CoNiSi4 (space group I41/amd), +1.6% uniaxial strain along [110] | DFT (PBE) | lattice parameter along the a axis 5.433 Å | unit-cell parameter c 10.63 Å | density ρ 4.868 g/cm³ | mean NN distance 2.321 Å | shortest center-to-vertex distance in the Si coordination polyhedron 2.317 Å | first-shell Si bond distance (max.) 2.356 Å
Zn₂Cd₄SeTe₅ (space group Pmm2) | DFT (r2SCAN) | m_h* (harmonic average over directions) 0.218 m_e
KInOS (space group Pmm2) | hybrid DFT (HSE06) | calculated band gap E_g 1.23 eV
RuIr5 (space group C2/m), -2.4% uniaxial strain along [001] | MACE-MPA-0 (machine-learned potential) | strain energy 17.18 meV/atom | applied uniaxial stress (σ > 0 for tension) -16.24 GPa
WMo₂TiSe₈ (space group P6̄m2) | GFN1-xTB (tight binding) (remark: without LO-TO splitting) | highest Γ-point phonon frequency 296 1/cm
NiSi2 (space group Fm-3m) | DFT (PBEsol) | density ρ 4.843 g/cm³ | mean NN distance 2.339 Å | lattice parameter along the a axis 5.401 Å | ⟨d_NN⟩ (Ni site, 8-fold coordination) 2.339 Å; vs experimental value: density = 4.93 g/cm³, a = 5.39 Å (fluorite)
Nb₃CN₂ (space group C2/m) | PET-MAD-S 1.6 (machine-learned potential) | polycrystalline shear modulus in the Voigt-Reuss-Hill approximation 125.2 GPa | aggregate Young's modulus Y (VRH) 323.4 GPa | Voigt-Reuss-Hill Poisson ratio ν_VRH 0.291 | longitudinal sound velocity v_l (polycrystalline) 7.279 km/s | aggregate shear-wave velocity V_S 3.952 km/s | Debye temperature (elastic) 590.2 K
Ge₂SnZrO₆ (space group Fm3̄m) | MACE-MPA-0 (machine-learned potential) | heat of formation -1.65 eV/atom
hcp Ru (space group P63/mmc) | DFT (PBE) | Debye temperature (elastic) 554.0 K; vs experimental value: Debye temperature = 600 K (hexagonal)
AuAsO2 (space group R-3m) | DFT (PBEsol) | calculated lowest direct bandgap 1.655 eV
SrTiO₃ (space group Amm2), [001] axis strained uniaxially by +1.5% | DFT (PBE) | first-shell Sr bond distance (max.) 3.022 Å | mean strain normal to the load axis -0.227 %
Hf₃SSe₅ (space group R3), +1% biaxial (0001) strain at constant perpendicular cell length | optB88-vdW | m_h* (harmonic average over directions) 0.624 m_e | strain energy 2.283 meV/atom | half-trace of the in-plane stress tensor (compression negative) 1.421 GPa